First-principles data

Si(110) surface with all other surface sites capped by H, reaction Cl* + H* → HCl(g) (recombinative desorption) at two top atoms that face each other across a trough (Si-Cl and Ge-H), lateral cell area of 1.25 nm² by r2SCAN+rVV10 -> TS distance between the Cl and H atoms that become bonded 1.35 Å, transition-state interatomic distance of the Ge–H bond broken in the reaction 2.19 Å, transition-state interatomic distance of the Si–Cl bond broken in the reaction 3.22 Å, lower bound on the TS imaginary frequency 163 cm^-1
H-covered InP(001)-2×2, reaction GaCl3(g) + H* → GaCl2* + HCl(g) (exchange with a surface group; the molecule's Cl atom bonds to the surface group's H atom, and the rest of the molecule stays on the surface) at a surface P atom, one H on each dimer, 1.39 nm² cell by r2SCAN+rVV10 (remark: the saddle may be that of another motion) -> TS distance between the Cl and H atoms that become bonded 1.32 Å, transition-state interatomic distance of the P–H bond broken in the reaction 2.23 Å, transition-state interatomic distance of the Ga–Cl bond broken in the reaction 4.66 Å, lower bound on the TS imaginary frequency 17 cm^-1